Computed values

SiC (F-43m), antiphase boundary with (110) as its boundary plane, with in-plane displacement from the ideal configuration, n-type, carrier density 10×10²⁰ cm⁻³ by DFT (r2SCAN) (remark: not checked against measurements) => fault energy 2275 mJ/m²
ZnTe (F-43m), antiphase boundary with (110) as its boundary plane, n-type, carrier concentration 10×10²⁰ cm⁻³ by DFT (r2SCAN) (remark: not checked against measurements) => fault energy 684 mJ/m²
ZnSe (F-43m), intrinsic stacking fault on (111), under 3% compressive strain along the plane's normal, counting the work against that constant stress by LDA on r2SCAN geometries (remark: not checked against measurements) => fault energy 33.3 mJ/m²
the I2 stacking fault on (0001) in a random hcp Ru0.917Mo0.083 alloy, without segregation by DFT (r2SCAN) (remark: this method missed its lab check) => fault energy 629 mJ/m²